Simulation summary

an adlayer of CH3C on Rh(211), 1.07 nm² cell; rev-vdW-DF2; work function at a coverage of 5.6 per nm² 3.80 eV; average Bader charge per adsorbate at a coverage of 5.6 nm⁻² -0.30 e; work function at a coverage of 7.5 per nm² 3.52 eV; average Bader charge per adsorbate at a coverage of 7.5 nm⁻² -0.30 e; work function at a coverage of 8.4 per nm² 3.32 eV; average Bader charge per adsorbate at a coverage of 8.4 nm⁻² -0.28 e
pseudomorphic Zr on single-layer WS2, θ = 1 ML; r2SCAN+rVV10; surface work function 4.10 eV; nearest-neighbour distance between first-layer atoms and substrate S atoms 2.53 Å; q_Bader per atom (first layer) 0.68 e; abs(ms) per atom in the topmost layer, Hirshfeld partitioning 0.86 Bohr magnetons; d-band centre of the outermost atomic layer, referenced to the Fermi energy 1.21 eV
NbAs in #109, freestanding [110]-oriented nanowire, 0.96 nm in diameter,, 20-atom Nb10As10 repeat unit; RPBE on rescaled r2SCAN geometries (remark: this method missed its lab check on elements' work functions; partly reconstructed from the ideal cut); Φ 4.06 eV
Ag in #225, freestanding [110]-oriented nanowire, 0.55 nm in diameter,, 4 atoms per unit cell; r²SCAN (remark: this method missed its lab check on elements' work functions); Φ 4.33 eV
CH3C/RhAl(110), Al/Rh-terminated surface, in-plane cell area 1.01 nm²; rev-vdW-DF2; work function at a coverage of 7.9 per nm² 3.64 eV; average Bader charge per adsorbate at a coverage of 7.9 nm⁻² -0.81 e; work function at a coverage of 8.9 per nm² 3.77 eV; average Bader charge per adsorbate at a coverage of 8.9 nm⁻² -0.85 e; work function at a coverage of 9.9 per nm² 3.64 eV; average Bader charge per adsorbate at a coverage of 9.9 nm⁻² -0.82 e
pseudomorphic Ru/V(110), θ = 1 ML; r2SCAN+rVV10 (remark: the slab's magnetism may be an artefact); surface work function 4.69 eV; nearest-neighbour distance between first-layer atoms and substrate V atoms 2.46 Å; q_Bader per atom (first layer) -0.48 e; abs(ms) per atom in the topmost layer, Hirshfeld partitioning 0.00 Bohr magnetons; d-band centre of the outermost atomic layer, referenced to the Fermi energy -1.73 eV
Me-amd adlayer on Ni(111), 1.32 nm² cell, Me-amd: N,N'-dimethylacetamidinate; rev-vdW-DF2; work function at a coverage of 3.0 per nm² 3.04 eV; average Bader charge per adsorbate at a coverage of 3.0 nm⁻² -0.46 e; work function at a coverage of 3.8 per nm² 2.85 eV; average Bader charge per adsorbate at a coverage of 3.8 nm⁻² -0.48 e
coherent epitaxial Hf layer on the clean TiN(111) surface with Ti as the outermost substrate layer, θ = 1 ML; r2SCAN+rVV10 (remark: the slab's magnetism may be an artefact); surface work function 4.56 eV; nearest-neighbour distance between first-layer atoms and substrate Ti atoms 3.03 Å; q_Bader per atom (first layer) -0.33 e; abs(ms) per atom in the topmost layer, Hirshfeld partitioning 0.35 Bohr magnetons; d-band centre of the outermost atomic layer, referenced to the Fermi energy 1.79 eV
NiAl in #221, freestanding 1.21-nm-thick (110)-oriented thin film, thickness: 6 atomic layers, adsorbate: Cl (ordered, top side only), coverage: 8.6 atoms/nm²; r²SCAN (remark: this method missed its lab check on elements' work functions); work function Φ averaged over both faces 4.76 eV
an adlayer of SiH3 on Mo(111), 1.2 nm² cell; rev-vdW-DF2 (remark: lies above a mixture of thinner and denser layers in rev-vdW-DF2); work function at a coverage of 1.7 per nm² 4.39 eV; average Bader charge per adsorbate at a coverage of 1.7 nm⁻² -0.65 e; work function at a coverage of 2.5 per nm² 4.40 eV; average Bader charge per adsorbate at a coverage of 2.5 nm⁻² -0.64 e; work function at a coverage of 3.3 per nm² 4.36 eV; average Bader charge per adsorbate at a coverage of 3.3 nm⁻² -0.62 e
O-covered W(110) surface (atomic O adlayer), in-plane cell area 1.14 nm²; rev-vdW-DF2; work function at a coverage of 7.9 per nm² 5.46 eV; average Bader charge per adsorbate at a coverage of 7.9 nm⁻² -1.08 e; work function at a coverage of 10.5 per nm² 5.88 eV; average Bader charge per adsorbate at a coverage of 10.5 nm⁻² -1.06 e; work function at a coverage of 14.1 per nm² 6.60 eV; average Bader charge per adsorbate at a coverage of 14.1 nm⁻² -1.02 e
an adlayer of Cp on Ni-terminated δ-Ni2Si(100) (axes b < a < c), 1.57 nm² cell; rev-vdW-DF2; work function at a coverage of 2.5 per nm² 4.05 eV; average Bader charge per adsorbate at a coverage of 2.5 nm⁻² -0.32 e; work function at a coverage of 3.2 per nm² 4.08 eV; average Bader charge per adsorbate at a coverage of 3.2 nm⁻² -0.38 e; work function at a coverage of 3.8 per nm² 4.10 eV; average Bader charge per adsorbate at a coverage of 3.8 nm⁻² -0.42 e